Simulation summary

## monoclinic Cs<sub>2</sub>Mg<sub>2</sub>CuAgSe<sub>4</sub> (space group C2/m, no. 12)
HSE06 results
mass density: 4.382 g/cm3
mean NN distance: 2.690 Å
length of lattice vector a: 14.82 Å
b lattice parameter: 6.504 Å
c lattice constant: 6.305 Å
conventional unit cell angle β: 91.13 degrees

## orthorhombic zinc metasilicate (space group Ibam, no. 72)
WC results
computed bandgap: 3.8 eV

## chalcopyrite AGS
r2SCAN results
lowest optical phonon frequency at Γ (imaginary shown as negative): 34.53 cm-1

## Ti2SiPTe2 (space group P-4m2)
rVV10 results
remark: without LO-TO splitting
maximum zone-center phonon frequency (no LO-TO splitting): 368 cm-1

## orthorhombic ordered W<sub>0.5</sub>Mo<sub>0.5</sub>Pt (space group Cmmm, no. 65)
OFR2 results
DOS near E<sub>F</sub> (about ±0.2 eV): 0.789 states/eV per atom
average band velocity magnitude at E<sub>F</sub>: 3.880 10⁵ m/s

## monoclinic Bi<sub>2</sub>OSe<sub>2</sub> (space group C2/m, no. 12), at the lattice parameters of Bi<sub>2</sub>OS<sub>2</sub>
HSE06+D3(BJ) results
computed lowest direct band-gap energy E<sub>dir</sub>: 1.232 eV

## cubic TaIrSi (space group F-43m, no. 216)
PBEsol results
remark: without LO-TO splitting
maximum zone-center phonon frequency (no LO-TO splitting): 288 cm-1

## rhombohedral MnRu<sub>2</sub>Sn (space group R-3m, no. 166), at the lattice parameters of MnRu<sub>2</sub>Ga
N12 results
magnetic moment per atom: 0.0 μB/atom

## orthorhombic Ga<sub>2</sub>AlSb<sub>2</sub>As (space group Imm2, no. 44)
r2SCAN results
mass density: 5.008 g/cm3
mean NN distance: 2.530 Å
length of lattice vector a: 4.233 Å
b lattice parameter: 12.70 Å
c lattice constant: 5.980 Å
average distance from the Sb site to its 4 nearest neighbors: 2.647 Å

## Fe2InGe (space group Fm-3m)
LDA results
remark: not the ground state; doubtful; without LO-TO splitting
maximum zone-center phonon frequency (no LO-TO splitting): 250 cm-1

## tetragonal RhIn<sub>2</sub> (space group P4/mmm, no. 123)
BEEF-vdW results
remark: without LO-TO splitting
maximum zone-center phonon frequency (no LO-TO splitting): 191 cm-1

## trigonal TeAsBr (space group P3m1, no. 156), at the lattice parameters of TeAsCl
HSE06+D3 results
computed bandgap: 1.3 eV

## cubic Zr<sub>3</sub>SnH (space group Pm-3m, no. 221), at the lattice parameters of Ti<sub>3</sub>SnH
BEEF-vdW results
DOS near E<sub>F</sub> (about ±0.2 eV): 0.971 states/eV per atom

## monoclinic AuAg<sub>4</sub>In (space group Pm, no. 6)
PET-OMat-S (machine-learned potential) results
frequency of the highest optical mode at Γ in the computed cell: 163.4 cm-1

## YTiAu2Ge2 (space group P3m1)
HSE06 results
DOS near E<sub>F</sub> (about ±0.2 eV): 0.209 states/eV per atom
spin polarisation in the vicinity of the Fermi level: 71.97 %
max. atomic spin moment m<sub>s</sub>: 0.988 Bohr magnetons

## hexagonal Ga<sub>5</sub>C<sub>3</sub>N (space group P6<sub>3</sub>mc, no. 186)
PBEsol results
θ<sub>D</sub> from the mean sound velocity: 585.8 K

## monoclinic Rb<sub>2</sub>CaSnO<sub>4</sub> (space group P2/m, no. 10)
PBEsol results
directional harmonic mean hole mass ⟨1/m<sub>h</sub>*⟩⁻¹: 1.286 m_e
Voigt–Reuss–Hill shear modulus: 46.36 GPa
Hill Young's modulus E<sub>H</sub>: 117.1 GPa
frequency of the highest optical mode at Γ in the computed cell: 502.6 cm-1
Poisson's ratio ν<sub>H</sub> in the Hill approximation: 0.263
aggregate compressional wave velocity V<sub>P</sub>: 5.275 km/s

## chalcopyrite magnesium germanium phosphide, under +2.25% shear between [100] and [001]
PBEsol results
lowest optical phonon frequency at Γ (imaginary shown as negative): 99.17 cm-1

## rhombohedral KTlPb<sub>2</sub>Cl<sub>6</sub> (space group R3, no. 146), +1% equibiaxial strain in (10-10)
r2SCAN results
lowest optical phonon frequency at Γ (imaginary shown as negative): 38.54 cm-1
⟨ε<sub>∞</sub>⟩: 3.502
mean long-wavelength refractive index: 1.871

## cubic LaInF<sub>6</sub> (space group Fm-3m, no. 225)
HSE06 results
mass density: 3.568 g/cm3
mean NN distance: 2.112 Å
length of lattice vector a: 8.813 Å
average distance from the In site to its 6 nearest neighbors: 2.082 Å

## trigonal CsAlBiH (space group P3m1, no. 156)
PET-MAD-S 1.6 (machine-learned potential) results
remark: without LO-TO splitting
maximum zone-center phonon frequency (no LO-TO splitting): 1680 cm-1

## orthorhombic ordered Cd<sub>0.5</sub>Mg<sub>0.5</sub>S (space group Pmn2<sub>1</sub>, no. 31)
r2SCAN-L results
average volume per atom: 24 Å³/atom

## rhombohedral ordered Sn<sub>0.6</sub>Ge<sub>0.2</sub>Si<sub>0.2</sub> (space group R3m, no. 160), under +3.6% shear between [1-100] and [0001]
PBEsol results
lowest optical phonon frequency at Γ (imaginary shown as negative): 27.89 cm-1

## tetragonal Ti<sub>5</sub>MoCo<sub>4</sub> (space group P4/mmm, no. 123), -0.75% equibiaxial strain in (110)
MACE-MPA-0 (machine-learned potential) results
energy relative to the unstrained structure: 1.005 meV/atom
average in-plane stress (tensile positive): -1.589 GPa